1. OH-covered a-SiO₂ with 4.1 OH sites per nm², reaction O-H* + Si2H6 → O-SiH2(SiH3)* + H2 (first ligand exchange), computational cell spanning 1.45 nm^2: r²SCAN+rVV10 (remark: this method missed its lab check on barriers; one patch of a glass that a learned potential made) Ea (from the adsorbed state) 1.57 eV, E(TS) − E(separated reactants) 1.05 eV, reverse activation barrier Ea,r with respect to the adsorbed products 2.06 eV, overall activation energy (maximum energy increase from any state to any later state, including desorption) 1.57 eV
2. dimerized Si(100)-(2×1) with one terminal Si-F bond per dimer atom, etch step (*Si)2(*SiF)Si• + NF3(g) → (*Si)2(*SiF)SiF + NF2(g) (the dangling bond taking F from NF3), lateral cell size: 1.18 nm²: r²SCAN+rVV10 (remark: this method missed its lab check on barriers; semilocal DFT tends to lower or remove radicals' barriers) energy barrier from the adsorbed reactants to the transition state 0.20 eV, ΔE‡ measured from the separated reactants -0.06 eV, reverse activation barrier with respect to the adsorbed final state 3.24 eV, overall activation energy (maximum energy rise from any state to any later state, desorption included) 0.20 eV
3. anatase TiO₂(001) surface hydroxylated with 4.7 singly coordinated (terminal) OH per nm², reaction (O)2TiCl2* + H2O → (O)2TiCl(OH)* + HCl (co-reactant's ligand exchange; following O-H* + TiCl4 → O-TiCl3* + HCl and then O-H* + O-TiCl3* → (O)2TiCl2* + HCl; the grafted Ti is bonded to two O of the surface), 1.28 nm² simulation cell: HSE06-D3(BJ)//r²SCAN+rVV10 (remark: r2SCAN+rVV10 missed its lab check on barriers) activation barrier from the adsorbed state 0.59 eV, apparent barrier referenced to separated reactants -0.07 eV, Eb,rev referenced to the adsorbed products 0.09 eV, overall activation energy, largest rise from any state to a later one, with desorption included 0.92 eV
4. bare Co(0001), reaction EtSH → SEt* + H* (dissociative adsorption), 0.84 nm² cell: r²SCAN+rVV10 (remark: this method missed its lab check on barriers; no saddle was found; the barrier from the intact adsorbed state is unknown) reaction barrier referenced to the starting point of the path 0.00 eV
5. Si0.5Ge0.5(100)-(2×1), with one Cl on each dimer atom, reaction Cl* + B2H6 → H* + B2H5Cl, 1.22 nm² cell: r²SCAN+rVV10 (remark: this method missed its lab check on barriers; a lower path may exist; one random arrangement of the alloy) Ea from the adsorbed state 1.72 eV, transition-state energy referenced to the reactants at infinite separation 1.53 eV
6. bare C54-TiSi2(001), reaction Mo(cht)(CO)3 → C10H7MoO3* + H* (by C-H scission; Mo(cht)(CO)3 = tricarbonyl(cycloheptatriene)molybdenum), 1.57 nm² cell: r²SCAN+rVV10 (remark: this method missed its lab check on barriers; a lower path may exist; a lower, reacted state exists; includes a rearrangement of the surface; other bonds change too; the adsorbed molecule has a nearly broken bond; the slab has a lower form) Ea from the adsorbed state 1.13 eV
7. pristine Ru(0001), reaction BuPO3H2 → O2P(OH)Bu* + H* (by O-H scission; BuPO3H2 = butylphosphonic acid), 1.01 nm² periodic slab model: RPBE//r²SCAN+rVV10 (remark: r2SCAN+rVV10 missed its lab check on barriers) Ea from the adsorbed state 0.44 eV, transition-state energy referenced to the reactants at infinite separation 0.49 eV
8. a-Si₃N₄ with 4.3 NH₂/nm² and 4.3 NH/nm², reaction N-H* + ZrCl4 → N-ZrCl3* + HCl, 1.16 nm² periodic slab model: rev-vdW-DF2//r²SCAN+rVV10 (remark: r2SCAN+rVV10 missed its lab check on barriers; an unconfirmed saddle; its edge-sharing tetrahedra may be unusually reactive; one patch of a glass that a learned potential made; the slab has a lower form) Ea from the adsorbed state 1.07 eV, transition-state energy referenced to the reactants at infinite separation -0.79 eV
9. clean monoclinic ZrO₂(-111) surface, ligand transfer O* + NbCl5 → O-NbCl4* + Cl*, which hands Cl to a top Zr atom (originally bonded to 6 O), in-plane supercell area: 1.33 nm2: r²SCAN+rVV10 (remark: not checked against measurements; a higher saddle may lie on the way) intrinsic activation energy (relative to the adsorbed reactant) 0.39 eV, energy of the TS referenced to the separated reactants -2.97 eV, reverse barrier 0.67 eV
10. GaAs(110), with one OH on each top Ga and one H on each top As, etch step *Ga + *OH + HF(g) + H2O(g) → *Ga-F + H2O(g) + H2O(g) (HF turning OH into H2O, with H2O as the proton's relay), 1.35 nm² cell: ωB97M-V//r²SCAN+rVV10 (remark: not checked against measurements; the surface is metastable, as it has a lower form) intrinsic activation energy (relative to the adsorbed reactant) 0.16 eV, energy of the TS referenced to the separated reactants -1.07 eV, reverse barrier height referenced to the adsorbed products 0.41 eV
11. hydroxylated MgO (111) surface carrying 13.1 bridging OH per square nanometre, reaction O-H* + O-Mg(C5H5)* → (O)2Mg* + CpH (later ligand exchange; following O-H* + MgCp2 → O-Mg(C5H5)* + CpH; the grafted Mg is bonded to one O and two OH of the surface), 0.91 nm² simulation cell: RPBE//r²SCAN+rVV10 (remark: r2SCAN+rVV10 missed its lab check on barriers; no saddle was found) activation energy 1.85 eV
12. bare TiN(100), reaction MoOCl4 → MoOCl3* + Cl* at a full inhibitor layer of butanethiol (bound by BuSH → C4H9S* + ½ H2; 5.6 per nm²), 1.78 nm² cell: rev-vdW-DF2//r²SCAN+rVV10 (remark: not checked against measurements; from a constrained structure, not a true saddle; its electronic state is in doubt; the adsorbed precursor is ionized, so this holds only at about one per cell; the inhibitors move aside, over an unknown barrier; the reference layer relaxed to a lower form) Ea from the adsorbed state 2.73 eV
13. amorphous Al₂O₃ with 7.2 OH per 100 Å² of surface, reaction C3H9OSi* + H* → C3H10OSi at a full inhibitor layer of (dimethylamino)trimethylsilane (bound by SiMe3(NMe2) + H* → SiC3H9* + C2H7N; 2.7 per nm²), 1.11 nm² periodic slab model: HSE06-D3(BJ)//r²SCAN+rVV10 (remark: r2SCAN+rVV10 missed its lab check on layers' densities and losses; one patch of a glass that a learned potential made; the slab has a lower form) activation barrier 0.61 eV, E_rxn, adsorbed final state 0.45 eV, energy change of reaction, with the gaseous product released from the surface 1.65 eV, ΔE_des (gaseous product) 1.20 eV
14. amorphous Ta₂O₅ with 4.7 OH per 100 Å² of surface, reaction C4H12NOSi* + H2 → C4H13NOSi + H* at a full inhibitor layer of bis(dimethylamino)dimethylsilane (bound by SiMe2(NMe2)2 + H* → SiC4H12N* + C2H7N; 3.1 per nm²), 1.27 nm² periodic slab model: HSE06-D3(BJ)//r²SCAN+rVV10 (remark: r2SCAN+rVV10 missed its lab check on layers' densities and losses; an unconfirmed saddle; one patch of a glass that a learned potential made; the slab has a lower form) Ea from the adsorbed state 1.56 eV, transition-state energy referenced to the reactants at infinite separation 1.51 eV
15. F-terminated bixbyite In₂O₃(111) (3.4 F nm⁻²), ligand transfer F* + Al(CH3)3 → CH3* + AlF(CH3)2, which hands CH3 to a top In atom (originally bonded to 3 O and 3 F), in-plane supercell area: 1.78 nm2: r²SCAN+rVV10 (remark: this method missed its lab check on barriers; a higher saddle may lie on the way) intrinsic activation energy (relative to the adsorbed reactant) 1.13 eV, energy of the TS referenced to the separated reactants -0.65 eV, reverse barrier height referenced to the adsorbed products 1.99 eV, overall energy barrier, desorption included (largest energy rise from any state to any later state) 2.55 eV
16. Cl-terminated Ge(110), reaction H2(g) + Cl* → H* + HCl(g) (exchange with a surface group; the two bonds swap partners) at a surface Ge atom, 1.36 nm² simulation cell: RPBE//r²SCAN+rVV10 (remark: not checked against measurements; a higher saddle may lie on the way; includes the strain of a crowded layer) activation barrier from the adsorbed state 1.77 eV, apparent barrier referenced to separated reactants 1.74 eV, Eb,rev referenced to the adsorbed products 1.92 eV
17. pristine Mo(110), reaction SiH3(NiPr2) → SiH3* + NiPr2* (SiH3(NiPr2) = (diisopropylamino)silane), 1.12 nm² periodic slab model: rev-vdW-DF2//r²SCAN+rVV10 (remark: r2SCAN+rVV10 missed its lab check on barriers) Ea from the adsorbed state 0.53 eV, transition-state energy referenced to the reactants at infinite separation -2.38 eV
18. amorphous HfO₂ with 6.7 OH per 100 Å² of surface, reaction O-H* + Hf(OtBu)4 → O-Hf(OtBu)3* + tBuOH (Hf(OtBu)4 = tetrakis(tert-butoxo)hafnium) at a full inhibitor layer of butanethiol (bound by BuSH + OH* → C4H9S* + H2O; 3.3 per nm²), less one molecule per cell,, 1.19 nm² periodic slab model: rev-vdW-DF2//r²SCAN+rVV10 (remark: not checked against measurements; an unconfirmed saddle; crowded by its periodic images; one patch of a glass that a learned potential made) Ea from the adsorbed state 0.51 eV
19. Mo native oxide, modeled as a-MoO₃ with 4.1 OH/nm², reaction O-H* + Ru(EtCp)(NC4H4) → O-Ru(NC4H4)* + EtCpH (Ru(EtCp)(NC4H4) = (ethylcyclopentadienyl)(pyrrolyl)ruthenium), 1.46 nm² periodic slab model: optB88-vdW//r²SCAN+rVV10 (remark: r2SCAN+rVV10 missed its lab check on barriers; one patch of a glass that a learned potential made) Ea from the adsorbed state 1.36 eV, transition-state energy referenced to the reactants at infinite separation -0.18 eV
20. pristine W(110), reaction OctPO3H2 → C8H18O3P* + H* (by O-H scission; OctPO3H2 = octylphosphonic acid), 1.48 nm² periodic slab model: RPBE//r²SCAN+rVV10 (remark: r2SCAN+rVV10 missed its lab check on barriers; crowded by its periodic images) Ea from the adsorbed state 0.27 eV, transition-state energy referenced to the reactants at infinite separation 0.15 eV
21. bare Ir(111), etch step HCl(g) → Cl (on 1 Ir) + H (on 1 Ir) (HCl breaking its H-Cl bond), 1.02 nm² cell: RPBE//r²SCAN+rVV10 (remark: not checked against measurements) intrinsic activation energy (relative to the adsorbed reactant) 0.07 eV, energy of the TS referenced to the separated reactants 0.34 eV, reverse barrier 0.76 eV, effective barrier, defined as the largest rise from any state to a later state 0.34 eV
22. vitreous MgSiO₃, reaction Si-O + H2O → Si-OH + H-O of one molecule with one Si-O bond, at a representative 1.61 Å Si–O bond, attacked Si coordinated by 4 O, leaving O by 1 Si and 3 Mg at 82°, 99° and 113° to the bond: r²SCAN+rVV10 (remark: barely checked against measurements; a learned potential made the glass; other bonds change too; probably about 0.2 eV too low, to judge by coupled cluster on molecules; the search is unsure in glasses with a metal; includes the molecule's move from another atom, where it may react more easily; the attacked bond doesn't fully break) barrier height from the molecule's lowest-energy configuration adjacent to the bond 1.39 eV